Calculated properties

crystal; space group; system; method; remark; result
Cl-doped amorphous Ga-Zn-O (one Cl_O, Ga:Zn = 1:1); -; at an O site originally bonded to Ga at 1.83 Å, Ga at 1.84 Å, Zn at 1.98 Å; DD-PBE0; "a learned potential made the glass; not checked against measurements; one site in one model; one of its charges may have a lower form; the ion has left its site, so it's more like an interstitial near a neutral vacancy; includes a lasting rearrangement of the glass"; (1-/1+) thermodynamic transition level below the conduction band edge 0.52 eV
oxygen interstitial defect in amorphous In-Ga-Zn oxide of metal composition In:Ga:Zn = 10:1:1; -; at a site where it rests at charge 0 as a peroxide ion, with O bonded to In at 2.12 Å, Ga at 2.15 Å, and O bonded to In at 2.17 Å, In at 2.18 Å; HISS; "a learned potential made the glass; not checked against measurements, and a related check on crystals missed; a single hole may be bound too weakly; one site in one model; includes a lasting rearrangement of the glass; a lower form of another sort isn't counted"; "(2-/1-) thermodynamic transition level below the conduction band edge 1.34 eV; (2-/1-) thermodynamic transition level above the valence band edge 1.57 eV"
2H-molybdenum disulfide; -; Zn substituting for Mo; HSE06; -; (2-/1-) thermodynamic transition level below the conduction band edge 0.31 eV
silicon carbodiimide nitride (Si2CN4); #41; Al in an interstitial position; r2SCAN with HSE06 band edges; "a lower state may be missing; a charge may not be stable; an unsure finite-size correction; the carriers may be the host's own; the host's gap may be too narrow"; (4-/3-) thermodynamic transition level below the conduction band edge 0.09 eV
oxygen interstitial (O_i) in low-density amorphous InGaZnO4, density 4.75 g/cc; -; at a site where it rests at charge 0 as a peroxide ion, with O bonded to Zn at 1.96 Å, Ga at 2.13 Å, and O bonded to Zn at 2.02 Å, In at 2.16 Å; HSE06 (relaxed in HSE06); "a learned potential made the glass; not checked against measurements, and a related check on crystals missed; one site in one model; a lower form of another sort isn't counted"; "(2-/1-) thermodynamic transition level below the conduction band edge 1.62 eV; (2-/1-) thermodynamic transition level above the valence band edge 1.10 eV"
a-In-Si-O (In:Si = 14:1) containing an H_i defect; -; 152-atom sample no. 6; HSE06; "a learned potential made the glass; not checked against measurements; the RPA puts such levels lower in energy"; conduction band minimum minus the (+1/-1) transition level from the lowest formation energy over sites in each charge state (only the hydride included for -1) -1.51 eV
trigonal lithium niobate; -; Zn substituting for Li; HSE06; "the host's gap is unsure; this method missed its lab check"; (0/1+) thermodynamic transition level below the conduction band edge 0.42 eV
F on O's site in amorphous In-Ga-Zn oxide (In:Ga:Zn = 1:3:2); -; at an O site originally bonded to Ga at 1.85 Å, In at 2.06 Å, In at 2.12 Å, Zn at 2.47 Å; HISS; "a learned potential made the glass; not checked against measurements; one site in one model; one of its charges may have a lower form; the ion has left its site, so it's more like an interstitial near a neutral vacancy; it settled at another place or with other bonds"; (1-/1+) thermodynamic transition level below the conduction band edge -0.57 eV
a-In-Zn-O (In:Zn = 5:1) containing an O_i defect; -; at a site where it rests at charge 0 as a peroxide ion, with O bonded to Zn at 2.02 Å, Zn at 2.04 Å, In at 2.26 Å, and O bonded to In at 2.14 Å, In at 2.15 Å; HISS; "a learned potential made the glass; not checked against measurements, and a related check on crystals missed; a single hole may be bound too weakly; one site in one model; includes a lasting rearrangement of the glass"; "(1-/0) thermodynamic transition level below the conduction band edge 1.44 eV; (2-/1-) thermodynamic transition level below the conduction band edge 0.88 eV; (1-/0) thermodynamic transition level above the valence band edge 1.37 eV; (2-/1-) thermodynamic transition level above the valence band edge 1.93 eV"